Relaxed structures from a DFT study of Ti substituting for Al at the Σ9 (221)[1-10] symmetric tilt grain boundary in CsCl-type NiAl

They can include metastable forms and reference structures, such as a clean host or a free molecule. Learned potentials proposed many of the starting structures, and made any amorphous part.

A bicrystal and its third vector (Al83Ni84Ti), relaxed in r2SCAN:
168
Lattice="6.075 6.075 -0.0049 -6.075 6.075 -0.0048 -0.0002 -0.022 27.7144" pbc="T T T"
Al -4.052 4.296 0.315
Al -0.001 4.295 0.314
Al 4.049 4.296 0.31
Ni -0.001 2.112 1.292
Ni -4.051 6.524 1.337
Ni -0.001 6.523 1.342
Ni 4.048 6.524 1.342
Ni -2.026 8.188 1.279
Ni 2.024 8.188 1.283
Al -2.027 5.598 2.289
Al 2.024 5.598 2.284
Al -0.001 11.675 2.287
Al -2.028 2.749 2.744
Al 2.025 2.749 2.739
Ni -4.054 4.216 2.744
Ni -0.002 4.214 2.744
Ni 4.05 4.216 2.74
Al -0.002 8.823 2.739
Ni -0.002 1.609 3.672
Ni -2.025 7.678 3.656
Ni 2.022 7.678 3.66
Al -4.052 6.276 4.002
Al -0.001 6.273 4.006
Al 4.049 6.276 4.006
Ni -2.028 4.826 4.539
Ni 2.025 4.825 4.534
Ni -0.002 10.903 4.54
Al -0.002 3.541 5.045
Al -2.025 9.61 5.033
Al 2.022 9.611 5.038
Ni -2.024 2.184 5.443
Ni 2.021 2.184 5.438
Ni -0.001 8.251 5.436
Al -2.029 6.893 5.947
Al -0.002 0.822 5.962
Al 2.026 6.893 5.952
Ni -4.055 5.556 6.418
Ni -0.001 5.559 6.423
Ni 4.052 5.556 6.413
Al -2.028 4.204 6.92
Al 2.024 4.204 6.915
Al -0.002 10.267 6.922
Ni -0.002 2.86 7.411
Ni -2.034 8.916 7.385
Ni 2.03 8.916 7.389
Al -4.054 7.588 7.837
Al -0.002 7.59 7.843
Al 4.05 7.588 7.841
Ni -0.002 0.152 8.358
Ni -2.035 6.23 8.356
Ni 2.03 6.23 8.361
Al -4.058 4.868 8.8
Al -0.002 4.9 8.809
Al 4.053 4.868 8.795
Ni -2.014 3.572 9.306
Ni 2.009 3.572 9.301
Ni -0.002 9.615 9.352
Al -0.002 2.142 9.78
Al -2.027 8.226 9.776
Al 2.023 8.226 9.781
Ni -4.046 6.867 10.148
Ni -0.002 6.93 10.181
Ni 4.041 6.868 10.152
Al -0.002 11.683 10.837
Al -2.005 5.61 10.876
Al 2 5.611 10.871
Ni -4.019 4.122 11.11
Ni -0.002 4.127 11.114
Ni 4.015 4.122 11.106
Al -2.008 2.808 11.644
Al 2.003 2.808 11.639
Ti -0.003 8.995 11.815
Ni -0.003 1.688 12.308
Ni -2.064 7.765 12.289
Ni 2.059 7.765 12.294
Ni -4.063 6.145 12.455
Ni 4.058 6.145 12.46
Ni -0.003 6.214 12.47
Al -0.003 3.788 13.585
Al -2.025 5.72 13.621
Al 2.02 5.72 13.616
Al -2.073 9.843 13.611
Al 2.068 9.843 13.616
Al -0.003 11.747 13.587
Al -4.091 7.82 14.158
Al -0.002 7.79 14.229
Al 4.085 7.821 14.162
Ni -2.023 3.933 15.142
Ni 2.018 3.933 15.137
Ni -0.003 9.986 15.096
Ni -4.047 5.602 15.211
Ni -0.003 5.579 15.234
Ni 4.042 5.602 15.206
Al -0.002 0.455 16.128
Al -2.027 6.534 16.141
Al 2.022 6.534 16.146
Al -0.002 3.294 16.611
Ni -4.053 7.909 16.588
Ni -0.002 7.904 16.62
Ni 4.049 7.909 16.593
Al -2.028 9.374 16.595
Al 2.023 9.374 16.6
Ni -2.024 4.45 17.517
Ni 2.02 4.45 17.512
Ni -0.002 10.522 17.483
Al -4.053 5.855 17.865
Al -0.002 5.851 17.881
Al 4.048 5.855 17.861
Ni -0.002 1.228 18.388
Ni -2.026 7.307 18.39
Ni 2.021 7.307 18.394
Al -2.026 2.518 18.896
Al 2.022 2.518 18.891
Al -0.002 8.602 18.901
Ni -0.002 3.87 19.307
Ni -2.029 9.952 19.283
Ni 2.025 9.952 19.288
Al -2.026 5.236 19.815
Al 2.022 5.236 19.81
Al -0.002 11.308 19.798
Ni -4.051 6.572 20.256
Ni -0.002 6.575 20.274
Ni 4.047 6.572 20.261
Al -0.002 1.849 20.772
Al -2.028 7.93 20.765
Al 2.023 7.93 20.77
Ni -2.025 3.208 21.26
Ni 2.021 3.208 21.255
Ni -0.002 9.287 21.26
Al -4.051 4.546 21.698
Al -0.002 4.545 21.704
Al 4.047 4.546 21.693
Ni -2.027 5.903 22.224
Ni 2.022 5.903 22.219
Ni -0.003 11.974 22.214
Al -4.053 7.249 22.64
Al 4.048 7.249 22.645
Al -0.002 7.252 22.65
Ni -0.002 2.49 23.164
Ni -2.029 8.569 23.153
Ni 2.025 8.569 23.158
Al -2.026 3.91 23.637
Al 2.022 3.91 23.632
Al -0.002 9.986 23.634
Ni -4.051 5.263 24.019
Ni -0.003 5.263 24.021
Ni 4.046 5.262 24.014
Al -0.002 0.453 24.738
Al -2.027 6.53 24.729
Al 2.022 6.53 24.734
Ni -4.052 7.997 24.943
Ni 4.047 7.997 24.948
Ni -0.002 7.999 24.951
Al -0.002 3.229 25.505
Al -2.027 9.306 25.495
Al 2.023 9.306 25.5
Ni -2.026 4.325 26.158
Ni 2.023 4.325 26.153
Ni -0.002 10.401 26.154
Ni -4.051 5.928 26.329
Ni -0.002 5.928 26.329
Ni 4.049 5.928 26.324
Al -2.027 2.228 27.439
Al 2.023 2.228 27.434
Al -0.002 8.303 27.435
Al -0.002 0.288 27.482
Al -2.027 6.364 27.471
Al 2.024 6.364 27.476
